Simulation summary

tetragonal Ba2Ga3Al4Ge in P-4m2 by v2-sregTM → density of states within about 0.4 eV of the Fermi energy 0.268 states/eV per atom
hexagonal Nb2Mn3Ge in P6_3/mmc by HSE → density of states within about 0.4 eV of the Fermi energy 0.606 states/eV per atom, spin polarization near the Fermi level 12.98 %, maximum local spin moment 3.920 μ_B
hexagonal LaPt2Al3 in P6/mmm, V_{La}×, 36 atoms/cell by GGA-PBEsol → density of states within about 0.4 eV of the Fermi energy 0.516 states/eV per atom
monoclinic Li2Ta3N5 in C2/m, Nb_{Ta} (site 2 of 3), Nb doping level: 8.33% by HSE → density of states within about 0.4 eV of the Fermi energy 0.088 states/eV per atom
tetragonal Au2AgSn in P4/mmm, Au_{Ag}×, 32 atoms/cell by TM → density of states within about 0.4 eV of the Fermi energy 0.299 states/eV per atom
monoclinic InGa3N2As2 in Pm, V_{As}× (next to 4 Ga), 32 atoms/cell by HSE → density of states within about 0.4 eV of the Fermi energy 0.077 states/eV per atom
cubic Fe5Al3 in Im-3m, Fe_{Al}×, 32 atoms/cell by GGA-PBEsol → density of states within about 0.4 eV of the Fermi energy 1.048 states/eV per atom, spin polarization near the Fermi level -13.07 %, total magnetic moment per cell 19.23 μ_B, maximum local spin moment 2.219 μ_B
tetragonal Ba2Al7Ge in P-4m2, Si_{Al} (site 3 of 5), 1-in-28 replacement by r²SCAN → density of states within about 0.4 eV of the Fermi energy 0.252 states/eV per atom
Ir4Co in C2/m, neutral Ir vacancy, 30-atom cell by GGA-PBEsol (remark: doubtful: it relaxed to a cell whose proportions differ from the given one's by over 8%) → density of states within about 0.4 eV of the Fermi energy 1.179 states/eV per atom, spin polarization near the Fermi level -1.48 %, total magnetic moment per cell 5.222 μ_B, maximum local spin moment 1.076 μ_B
monoclinic Mo2Re2S5Te2Se in Pm by LDA → density of states within about 0.4 eV of the Fermi energy 0.402 states/eV per atom
tetragonal FeMnAl2 in P4/mmm by HSE → density of states within about 0.4 eV of the Fermi energy 0.340 states/eV per atom, spin polarization near the Fermi level -25.52 %, maximum local spin moment 3.570 μ_B
trigonal MgLaPt in P31m, C_{i}×, 27 atoms/cell by GGA-PBEsol → density of states within about 0.4 eV of the Fermi energy 0.655 states/eV per atom